Calculated properties

the RPA on formation and cohesion (on PBEsol's orbitals) run on perovskite SrSnO3 (space group Pnma, orthorhombic) finished: cohesive energy E_coh from ACFDT-RPA = 4.83 eV atom⁻¹
the RPA on formation and cohesion (on PBEsol's orbitals) run on Li2ZrCl6 (space group P-31m, trigonal) finished: cohesive energy E_coh from ACFDT-RPA = 3.69 eV atom⁻¹
the RPA on formation and cohesion (on PBEsol's orbitals) run on BaAlSi (space group P-6m2) finished: cohesive energy E_coh from ACFDT-RPA = 3.57 eV atom⁻¹, compound formation energy from RPA total energies = -0.46 eV atom⁻¹
the RPA on formation and cohesion (on PBEsol's orbitals) run on Ti2TcHg (space group P4/mmm, tetragonal) finished: cohesive energy E_coh from ACFDT-RPA = 4.34 eV atom⁻¹
the RPA on formation and cohesion (on PBEsol's orbitals) run on KBrO3 (space group R3m, rhombohedral) finished: cohesive energy E_coh from ACFDT-RPA = 2.49 eV atom⁻¹, compound formation energy from RPA total energies = -0.68 eV atom⁻¹; vs measured: formation enthalpy = -360.2 kJ/mol, or -0.7466 eV/atom (298 K)
the RPA on formation and cohesion (on PBEsol's orbitals) run on YPdAs (space group Pnma, orthorhombic) finished: cohesive energy E_coh from ACFDT-RPA = 4.79 eV atom⁻¹
the RPA on formation and cohesion (on PBEsol's orbitals) run on As2O5 (space group C2/c) finished: cohesive energy E_coh from ACFDT-RPA = 3.76 eV atom⁻¹; vs measured: As2O5 (P212121): cohesive energy = 4.32 eV per atom
the RPA on formation and cohesion (on PBEsol's orbitals) run on Pd2CuCd (space group P4/mmm, tetragonal) finished: cohesive energy E_coh from ACFDT-RPA = 3.14 eV atom⁻¹, compound formation energy from RPA total energies = -0.33 eV atom⁻¹